First-principles data

crystal & case & theory & remark & result \\
\hline
amorphous HfO2 with 6.7 OH per nm² & reaction MoO2Cl2 → MoO2Cl* + Cl* at a full inhibitor layer of butylphosphonic acid (bound by BuPO3H2 + OH* → PC4H10O3* + H2O; 3.3 per nm²), 1.19 nm² cell & HSE06-D3(BJ)//r2SCAN+rVV10 & not checked against measurements; an unconfirmed saddle; one patch of a glass that a learned potential made & E$_{TS}$ − E(separated reactants) -0.25 eV; activation energy from the adsorbed state 0.57 eV; TS energy on the inhibited surface relative to that on the uninhibited surface, each at its best site 1.59 eV \\
clean molybdenum (110) surface & reaction Mo(CO)6 → Mo(CO)5* + CO* at a full inhibitor layer of pivalic acid (bound by tBuCOOH → C5H9O* + O* + ½ H2; 2.6 per nm²), 1.54 nm² supercell & rev-vdW-DF2//r2SCAN+rVV10 & not checked against measurements & E$_{TS}$ − E(separated reactants) 2.43 eV; activation energy from the adsorbed state 2.75 eV; TS energy on the inhibited surface relative to that on the uninhibited surface, each at its best site 7.05 eV; energy of the adsorbed products relative to the separated reactants -0.13 eV \\
amorphous Al$_{2}$O$_{3}$ surface with an OH density of 7.2 nm⁻² & reaction O-H* + Ru(tmm)(CO)3 → O-Ru(CO)3(tmm·H)* (Ru(tmm)(CO)3 = tricarbonyl(trimethylenemethane)ruthenium) at a full inhibitor layer of acetylacetone (enol) (bound by Hacac + OH* → C5H7O2* + H2O; 3.6 per nm²), 1.11 nm² supercell & ωB97M-V//r2SCAN+rVV10 & not checked against measurements; a higher saddle may lie on the way; a surface atom is drawn up, over an unknown barrier; an unconfirmed saddle; one patch of a glass that a learned potential made; the slab has a lower form & E$_{TS}$ − E(separated reactants) 2.15 eV; activation energy from the adsorbed state 2.80 eV; TS energy on the inhibited surface relative to that on the uninhibited surface, each at its best site 1.51 eV \\
methylated amorphous SiO$_{2}$ with 2.8 Si-CH$_{3}$/nm² and 1.4 OH/nm² (model of SiOCH) & reaction Ru(tmm)(CO)3 → Ru(tmm)(CO)2* + CO (Ru(tmm)(CO)3 = tricarbonyl(trimethylenemethane)ruthenium) at a full inhibitor layer of 1,3-dimethylimidazol-2-ylidene (bound by IMe + H* → C5H9N2*; 0.7 per nm²), 1.45 nm² supercell & rev-vdW-DF2//r2SCAN+rVV10 & not checked against measurements; an unconfirmed saddle; one patch of a glass that a learned potential made; the slab may have a lower form & E$_{TS}$ − E(separated reactants) 1.17 eV; activation energy from the adsorbed state 1.64 eV; TS energy on the inhibited surface relative to that on the uninhibited surface, each at its best site -0.04 eV \\